Computed values

Within r2SCAN+U, Cs₄Na₂Cu₄CoAlF₂₄ in P1 is found to have a net moment of 0.1 μB/atom.

tetragonal ThCr$_2$Si$_2$C in P4/mmm was studied in r2SCAN meta-GGA (remark: the magnetic order is undecided), where its net moment equals 0.0 μB/atom.

η-trimanganese dinitride in I4/mmm was studied in r2SCAN meta-GGA, where its net moment equals 0.0 μB/atom.

Within r2SCAN+rVV10, MgGeAs2 in I-42d is found to have a net moment of 0.0 μB/atom.

Within r2SCAN+U+rVV10, tetragonal copper(II) oxide in P4$_2$/mmc is found to have a net moment of 0.0 μB/atom.

Within DFT (PBEsol), monoclinic NiPdAu$_3$ in Cm is found to have a net moment of 0.0 μB/atom.

monoclinic LaYNi$_2$Te$_5$ in C2 was studied in r2SCAN+rVV10, where its net moment equals 0.0 μB/atom.

Within r2SCAN+rVV10, monoclinic TeSeO in P2$_1$ is found to have a net moment of 0.0 μB/atom.

monoclinic BiNi$_3$O$_6$ in C2 was studied in r2SCAN+U+rVV10, where its net moment equals 0.1 μB/atom.

Within r2SCAN meta-GGA, NiAs-type IrSn in P63/mmc is found to have a net moment of 0.0 μB/atom.

YZrIrO6 in P321 was studied in r2SCAN meta-GGA, where its net moment equals 0.0 μB/atom.

ScFeOs2 in Fm-3m was studied in r2SCAN meta-GGA, where its net moment equals 0.0 μB/atom.

Within r2SCAN meta-GGA, Mn3Pd in R-3m is found to have a net moment of 0.9 μB/atom.

Within r2SCAN meta-GGA, tetragonal Gd$_2$TaO$_5$ in P4$_2$/m (remark: the magnetic order is undecided) is found to have a net moment of 0.0 μB/atom.

Within r2SCAN meta-GGA, tetragonal Fe$_2$Al$_2$Si$_3$ in P4$_2$/n is found to have a net moment of 0.0 μB/atom.

Within r2SCAN+rVV10, rhombohedral ScHfMnCo$_3$ in R3m is found to have a net moment of 0.9 μB/atom.